ordered In0.25Ga0.75Se (space group P3m1, No. 156) was studied in PBE+D3(BJ), where its lowest optical phonon at the zone centre (negative if imaginary) equals 19.57 cm⁻¹.
Pt2SnHfS8 (space group C2/m, No. 12) was studied in PET-OMat-S (machine-learned potential), where its lowest optical phonon at the zone centre (negative if imaginary) equals -55.66 cm⁻¹.